Simulation summary

At the HSE06 on r2SCAN geometries level, an H atom (of a hydroxyl; nearest O at 0.994 and 1.64 Å; its O has Zn at 2.00 Å (which has 5 O), Zn at 2.07 Å (4 O), In at 2.16 Å (6 O)) at interstitial H (charge +1; as a hydroxyl; nearest metals Zn at 2.3 Å, Zn at 2.4 Å, Zn at 2.5 Å, In at 2.5 Å and In at 2.7 Å) in amorphous InGaZnO4 (remark: such values missed their lab check, which had only other elements; a learned potential made the glass) shows a ²H quadrupole coupling constant C_Q of 0.201 MHz and an EFG asymmetry parameter η of 0.04.